Crystal	Symmetry	System	Theory	Magnetic moment [μB per atom]
CoF2	P4_2/mnm	(001) biaxial strain, ε = +1.6%	PW91	1.00